Computed values

As5 Ga4 In4 Sb3 [P3m1, #156] by SCAN (remark: doubtful: it includes the strain energy of another functional's geometry) => E_form -0.22 eV/atom
Ag1 Cl6 Cs1 K1 Sb1 [P4/nmm, #129] by PBE (remark: doubtful: it includes the strain energy of another functional's geometry) => E_form -1.37 eV/atom
Mo1 S8 V3 [C2/m, #12] by r2SCAN => E_form -0.83 eV/atom
Co1 La2 O6 Zr1 [P4/mmm, #123] by PBE (remark: doubtful: it includes the strain energy of another functional's geometry) => E_form -2.82 eV/atom
Ag1 Br1 Cl1 Na1 [R3m, #160] by PBEsol => E_form -1.07 eV/atom
rock-salt AlSb [Fm-3m] by r2SCAN => E_form 0.04 eV/atom; vs lab value: AlSb (F-43m): formation enthalpy = -50.2 kJ/mol
Cd4SSe3 [Pm] by LDA (remark: doubtful: it includes the strain energy of another functional's geometry) => E_form -0.55 eV/atom
Ga1 In1 Se1 Te1 [R3m, #160] by PBE+D4 => E_form -0.35 eV/atom
CrVO4-type PVO₄, ferromagnetic configuration by LAK (remark: doubtful: it includes the strain energy of another functional's geometry) => E_form -2.67 eV/atom
Mo2 S3 Se1 [P3m1, #156] by LDA (remark: doubtful: it includes the strain energy of another functional's geometry) => E_form -1.00 eV/atom
Co3NiCu3Zn [P-6m2] by PBE (remark: doubtful: it includes the strain energy of another functional's geometry) => E_form 0.09 eV/atom
As6 Ga1 In5 [Cm, #8] by r2SCAN => E_form -0.39 eV/atom